Calculated properties

We ran r2SCAN on Ca4Pd2Ag3 [P-3m1, trigonal] and found that its nearest-neighbour Ag–Ag distance is 2.84 Å, its nearest-neighbour Pd–Ag distance is 2.86 Å, its nearest-neighbour Ca–Pd distance is 2.95 Å and its nearest-neighbour Ca–Ag distance is 3.04 Å. When Ti2Mo5 [R-3m, rhombohedral] is calculated with r2SCAN, the D(EF) is 0.74 per eV per atom.